* Ti2MoAu (space group Fm-3m): EAM (force field) longitudinal wave speed cL in a polycrystal 4.604 km/s, isotropic aggregate VS 1.977 km/s, Debye characteristic temperature from elastic data 255.8 K
* Cs₃Rb₂AuBiSb (space group #160): GGA-PBEsol longitudinal wave speed cL in a polycrystal 2.087 km/s, isotropic aggregate VS 1.104 km/s, Debye characteristic temperature from elastic data 105.2 K
* Ni7Zn3 (space group C2/m): GGA-PBEsol longitudinal wave speed cL in a polycrystal 5.687 km/s, isotropic aggregate VS 2.892 km/s, Debye characteristic temperature from elastic data 433.8 K
* ZnCdHgS₃ (space group #9): GGA-PBEsol longitudinal wave speed cL in a polycrystal 4.056 km/s, isotropic aggregate VS 1.925 km/s, Debye characteristic temperature from elastic data 227.1 K
* WFe2Ni (space group I-4m2): GGA-PBEsol longitudinal wave speed cL in a polycrystal 5.770 km/s, isotropic aggregate VS 3.067 km/s, Debye characteristic temperature from elastic data 450.6 K
* Mn₂CoZn (space group #216): MACE-MPA-0 (machine-learned potential) longitudinal wave speed cL in a polycrystal 5.019 km/s, isotropic aggregate VS 2.512 km/s, Debye characteristic temperature from elastic data 365.2 K
* Hf₂ZrRu₃Co₃Al₃ (space group #44): GGA-PBEsol longitudinal wave speed cL in a polycrystal 5.868 km/s, isotropic aggregate VS 3.249 km/s, Debye characteristic temperature from elastic data 445.4 K
* HfVSn₂O₈ (space group #71): GGA-PBEsol longitudinal wave speed cL in a polycrystal 6.860 km/s, isotropic aggregate VS 3.623 km/s, Debye characteristic temperature from elastic data 531.5 K
* Co₃Ni (space group #139): GGA-PBEsol longitudinal wave speed cL in a polycrystal 6.534 km/s, isotropic aggregate VS 3.590 km/s, Debye characteristic temperature from elastic data 545.8 K
* Ta₃Zn₂N (space group #213): SevenNet-0 (machine-learned potential) longitudinal wave speed cL in a polycrystal 4.825 km/s, isotropic aggregate VS 2.304 km/s, Debye characteristic temperature from elastic data 318.8 K
* Al₅GaP₅As (space group #1): r²SCAN longitudinal wave speed cL in a polycrystal 7.356 km/s, isotropic aggregate VS 4.220 km/s, Debye characteristic temperature from elastic data 506.9 K
* GdY₃Sc₄O₁₂ (space group #6): GGA-PBEsol longitudinal wave speed cL in a polycrystal 7.297 km/s, isotropic aggregate VS 3.967 km/s, Debye characteristic temperature from elastic data 573.7 K, hole effective mass (harmonic mean over directions) 0.963 m0